Simulation summary

ZrPdSb [P63mc, no. 186] by DFT (r2SCAN) -> formation enthalpy -0.8 eV per atom
ScFeP [Pnma, no. 62] by DFT (r2SCAN) -> formation enthalpy -1.1 eV per atom